Simulation summary

Ni2PAsS2 (P21), -2% (001) biaxial strain by PBE → theoretical band gap 0.00 eV
CdHgSe2 (P-4m2) by r2SCANh → theoretical band gap 0.70 eV